| formula | system | theory | remark | result |
|---|---|---|---|---|
| initially bare CoSi2(111), ending in a Si-Co-Si trilayer, after adsorbing 3.6 Br per nm² | reaction HBr(g) → Br(surface) + 1/2 H2(g), 1.10 nm² cell | rev-vdW-DF2//r2SCAN+rVV10 | not checked against measurements | coverage-averaged reaction energy, 0 → this coverage -1.18 eV |
| hydroxylated anatase TiO2(001), with 4.7 terminal OH per nm², after adsorbing 6.2 HF per nm² | reaction HF(g) → HF(surface, split or whole), 1.28 nm² cell | RPBE//r2SCAN+rVV10 | not checked against measurements; a rebuilt layer, which a real surface needn't reach | mean differential reaction energy over the coverage step from 4.7 per nm² to this coverage -0.41 eV |